First-principles data

P-site-doped InP (F-43m) with 7.3×10²⁰ C atoms per cm³ (3.7% of that sublattice) (charge-neutral periodic doping, cell fixed to the undoped r2SCAN+rVV10 lattice, dopant site symmetry -43m) was studied in r2SCAN (remark: not checked against measurements), where its average distance from C to its nearest neighbors equals 2.235 Å, its shift of C away from its nominal lattice site equals 0.00 Å and its mean NN distance dNN of the replaced atom (undoped host) equals 2.549 Å.